DFT results

r²SCAN on HSE06 geometries gives the C–Ge complex (C_N–Ge_Al) in wurtzite AlN (charge -1, spin 1/2, about Cs symmetry, nucleus: Ge with 1 C at 1.91 Å and 3 N at 2.02 to 2.05 Å, part of the defect and with the most spin) (remark: this charge is never the stable one; the isotropic part lacks core polarization) a ⁷³Ge Fermi contact hyperfine interaction of -495 MHz and a ⁷³Ge anisotropic hf coupling A_aniso (A∥ = A_iso + 2A_aniso) of -10.2 MHz.

PBEsol on HSE06 geometries predicts that Hg at the Si position (Hg_Si) in zinc-blende GeSi (an ordered alloy, charge +1, spin 3/2, about Td symmetry, nucleus: Ge with 3 Si at 2.38 Å and 1 Hg at 2.59 Å, 2.59 Å from the atom with the most spin, mean of 4 alike) (remark: the ground state is unsure; probably depends on the cell's size; sensitive to the k-mesh; the isotropic part lacks core polarization) has a ⁷³Ge Fermi contact hyperfine interaction of -3.45 MHz and a ⁷³Ge anisotropic hf coupling A_aniso (A∥ = A_iso + 2A_aniso) of -2.78 MHz.

HSE gives the Ga–vacancy pair (Ga_Ge–V_Ge) in diamond-cubic Ge (at the measured lattice, charge -2, spin 1/2, about Cs symmetry, nucleus: Ge with 4 Ge at 2.45 to 2.47 Å, 4.3 Å from the atom with the most spin, mean of 2 alike) (remark: probably depends on the cell's size; sensitive to the k-mesh; the isotropic part lacks core polarization) a ⁷³Ge Fermi contact hyperfine interaction of -7.05 MHz and a ⁷³Ge anisotropic hf coupling A_aniso (A∥ = A_iso + 2A_aniso) of -2.11 MHz.

HSE predicts that the N–N complex (N_O–N_O) in alpha-quartz GeO₂ (charge +1, spin 1/2, about C1 symmetry, nucleus: Ge with 3 O at 1.72 to 1.75 Å and 1 N at 1.96 Å, 3.04 Å from the atom with the most spin) (remark: the isotropic part lacks core polarization) has a ⁷³Ge Fermi contact hyperfine interaction of 3.33 MHz and a ⁷³Ge anisotropic hf coupling A_aniso (A∥ = A_iso + 2A_aniso) of -0.66 MHz.

r²SCAN on HSE06 geometries gives the Ge–Ti complex (Ge_Zr–Ti_Zr) in m-O₂Zr (charge +1, spin 1/2, about C1 symmetry, nucleus: Ge with 5 O at 1.86 to 1.97 Å, part of the defect, 2.82 Å from the atom with the most spin) (remark: a lower, rearranged state exists; the isotropic part lacks core polarization) a ⁷³Ge Fermi contact hyperfine interaction of 4.87 MHz and a ⁷³Ge anisotropic hf coupling A_aniso (A∥ = A_iso + 2A_aniso) of 0.17 MHz.